Crystal	Space group	Theory	O$_{2}$ uptake by weight in the first reaction step [%]
MoS$_{4}$ (molybdenum tetrasulfide)	P1	r²SCAN+rVV10	28.5